Calculated properties

- Mg3ScO4 [Cmmm, orthorhombic]: r2SCAN ΔHf -2.87 eV/atom